First-principles data

Formula; Space group; Functional; Calculated VBM–CBM gap [eV]
In₂CdGeN₄; #121; r2SCAN meta-GGA; 0.43